Calculated properties

When the recoil ejection of Si from the surface of amorphous Si$_3$N$_4$ bearing fluorine and NH in a rearranged geometry (Si atom 1.73 Å below the topmost atom, with 4 Si-N bonds to the surface, 18.44 eV recoil along the outward surface normal, 1.16 nm² cell, 0 K, single trajectory) is calculated with r2SCAN molecular dynamics (remark: a learned potential made the glass), the maximum attractive force on the departing Si atom is 11.62 eV/Å, the upward displacement of the Si atom at maximum force is 0.62 Å, the emission angle with respect to the normal at the moment the silicon escapes the surface is 51 deg, the parallel kinetic energy E$_∥$ of Si on clearing the surface is 0.69 eV, the slab kinetic energy as the Si atom clears the surface is 2.03 eV and the maximum atomic displacement in the slab as the Si atom clears the surface is 1.16 Å.

When the complex formed by magnesium replacing silicon and sulfur replacing oxygen in α-quartz O$_2$Si (space group P3$_2$21) (charge +1, spin 1/2, about C1 symmetry, nucleus: O with 1 Si at 1.57 Å and 1 Mg at 1.84 Å, 3.06 Å from the atom with the most spin) is calculated with DD-PBE0 on HSE06 geometries (remark: this charge is never the stable one), the ¹⁷O isotropic hyperfine coupling constant is -4.30 MHz, the A$_{dip}$(¹⁷O) (A∥ = A$_{iso}$ + 2A_dip) is -1.29 MHz, the nuclear quadrupole coupling constant of ¹⁷O is -2.67 MHz and the integrated spin magnetization in the atom's Voronoi volume is 0.008 electrons.

We ran optB88-vdW//rev-vdW-DF2 on CHC* on Al/Cu-terminated θ-CuAl$_2$(101) (supercell area of 1.41 nm²) (remark: not checked against measurements; the surface itself rearranges) and found that its mean energy of formation per adsorbate from CH$_4$(g) and H$_2$(g) at 5.7 per nm² is 3.19 eV, its mean energy of formation per adsorbate from CH$_4$(g) and H$_2$(g) at 8.5 per nm² is 3.43 eV and its mean energy of formation per adsorbate from CH$_4$(g) and H$_2$(g) at 12.8 per nm² is 3.69 eV.

When MoOCl adsorbed on the Si-terminated Mo$_3$Si(110) surface pre-covered by 11.8 O nm⁻² (supercell area of 1.35 nm²) is calculated with r2SCAN+rVV10//rev-vdW-DF2 (remark: the same calculation in rev-vdW-DF2 missed its lab check on clean surfaces; the surface itself rearranges; the layer rearranges into a higher form than its reference, and a lower one may exist; the layer has a lower arrangement that the search missed), the adsorption energy E$_{ads}$ (negative = bound) is -4.98 eV and the coverage-induced change in adsorption energy from the clean surface (positive if weaker) is 0.12 eV.